According to r2SCAN, a Zn atom (bonded to 4 O; 3.76 Å from the defect) at interstitial H (charge -1; as H on metal; nearest metals Zn at 1.6 Å, Zn at 1.8 Å, Zn at 2.6 Å, Ga at 2.9 Å and Ga at 3.4 Å) in amorphous In-Ga-Zn oxide (In:Ga:Zn = 1:3:6) (remark: not checked against measurements; a learned potential made the glass; usually not the lowest form at this charge; includes a lasting rearrangement of the glass; without the cell's charged background, about 0.2 eV higher per unit of positive charge; with the core hole its sign may differ) has an initial-state ΔBE(Zn 1s) vs. the Zn mean in the defect-free film of -0.13 eV and a Zn 1s binding energy shift without final-state effects, relative to the same atom in the absence of the defect of -0.27 eV.